Calculated properties

Bi₂O₆SnZr (R3) was studied in DFT-HSE06, where its theoretical smallest direct gap equals 3.005 eV. Within DFT-r2SCAN, GePdS (Pca2₁) (+0.75% equibiaxial strain in (010)) is found to have a median energy of the optical transitions of 2.305 eV, an energy relative to the unstrained cell of 1.498 meV/atom and a mean in-plane stress, positive in tension of 1.958 GPa. Within DFT (LDA), C₈H₆N₂O₂Se₄ (P1̄) (+1.6% equibiaxial strain in (100)) is found to have a theoretical band gap of 0.63 eV. As₂Cd₂Sr (P3̄m1) (uniaxial [0001] strain of -0.8%) was studied in TPSS, where its theoretical band gap equals 0.25 eV. FeHf₃Ir₂ (P4/mmm) (-1.2% equibiaxial strain in (001)) was studied in DFT-r2SCAN, where its strain normal to the (001) plane equals 1.105 %. Within B3LYP, LaSeTeTl (P6̄m2) (in the YTlSeTe lattice) is found to have a theoretical smallest direct gap of 3.132 eV. Within MACE-MPA-0 (machine-learned potential), IrO₆Sr₂Ti (C2/m) (in the Sr₂HfIrO₆ lattice) is found to have a bulk modulus of 131 GPa. Within DFT-r2SCAN, CLiNO (R3̄) is found to have an energy of formation of -0.31 eV per atom.